DFT results

Mg2O5Zn3 [I-4m2, no. 119], (001) in-plane biaxial strain of -3%, no out-of-plane cell relaxation | DD-r2SCANH | calculated smallest direct gap 4.317 eV [measured: Zn0.6Mg0.4O (alloy, wurtzite, P63mc): optical gap = 4.35 eV (film, 298 K, approximate, excitonic absorption edge, barrier layers, optical transmittance)]
AgS2Sc [P3m1, no. 156], lattice parameters set to AgAlS2 values | DFT (r2SCAN) | calculated smallest direct gap 1.496 eV
KMg2Cd2As3 [R-3m] | HISS | calculated smallest direct gap 1.179 eV | hole mass (harmonic mean over directions) 0.166 m_e
aluminum niobate (AlNbO4) [Cmmm, no. 65], -1.5% uniaxial strain parallel to [100] | DFT (LDA) | calculated smallest direct gap 1.472 eV